{"formula": "a-InGaZnO₄ (cooling rate 270 K/ps)", "case": "O atom (bonded to 2 In, 1 Ga and 1 Zn; 2.61 Å from the defect) at an O vacancy holding two H (charge 0; as two H on metals; the missing O was bonded to 2 Ga and 1 Zn; nearest metals Zn at 1.8 Å, Ga at 2.0 Å, Ga at 2.2 Å, In at 3.6 Å and Zn at 3.7 Å)", "xc": "r2SCAN meta-GGA", "remark": "such values missed their lab check; a learned potential made the glass; includes a lasting rearrangement of the glass", "NQCC C_Q for ¹⁷O [MHz]": 2.54, "quadrupolar asymmetry parameter η_Q": 0.22}